Simulation summary

formula, space group, method, result
Ba3InN, C2/m, r²SCAN+rVV10, d_NN(Ba–N) 2.65 Å; d_NN(Ba–In) 3.82 Å
EuAgScS3, C2/m, r²SCAN, d_NN(Ag–S) 2.46 Å; d_NN(Sc–S) 2.60 Å; d_NN(Eu–S) 2.91 Å
Sr2AlRuO6, R-3m, r²SCAN, d_NN(Al–O) 1.89 Å; d_NN(Ru–O) 1.91 Å; d_NN(Sr–O) 2.64 Å
Y4GaGe3, Pmm2, r²SCAN, d_NN(Ga–Ge) 2.61 Å; distance between nearest germanium atoms 2.68 Å; d_NN(Y–Ge) 2.97 Å
Ba2Au3, R-3m, r²SCAN, distance between nearest gold atoms 2.78 Å; d_NN(Ba–Au) 3.38 Å
ordered La4Sn0.5Ge2.5, I-4, r²SCAN, d_NN(La–Ge) 3.08 Å; d_NN(La–Sn) 3.19 Å
Ba8Ag2As, Cm, r²SCAN, d_NN(Ba–As) 3.30 Å; d_NN(Ba–Ag) 3.35 Å
CaIn2Se4, Cmcm, r²SCAN+rVV10, d_NN(In–Se) 2.63 Å; d_NN(Ca–Se) 2.88 Å
RbPuNbO6, C2, r²SCAN, d_NN(Pu–O) 1.82 Å; d_NN(Nb–O) 1.84 Å; d_NN(Rb–O) 2.89 Å
HfNb3Al2C2, P3m1, r²SCAN, d_NN(Nb–C) 2.19 Å; d_NN(Hf–C) 2.23 Å; d_NN(Nb–Al) 2.87 Å
Li2ZrGeSe4, P2/m, r²SCAN, d_NN(Zr–Se) 2.68 Å; d_NN(Ge–Se) 2.75 Å; d_NN(Li–Se) 2.77 Å
TiCoPd2, P4/mmm, r²SCAN, distance between nearest palladium atoms 2.69 Å; d_NN(Ti–Co) 2.69 Å